Simulation summary

| compound | space group | case | method | computed VBM–CBM gap [eV] |
|---|---|---|---|---|
| TiTaNi | Fmmm | - | HSE06 | 0.00 |
| CuTaZrHf | No. 139 | - | HISS | 0.00 |
| CdMg3Se4 | No. 166 | constrained to the Mg3ZnSe4 lattice | r²SCAN | 1.66 |
| In2Ir2B | No. 12 | - | SCAN | 0.00 |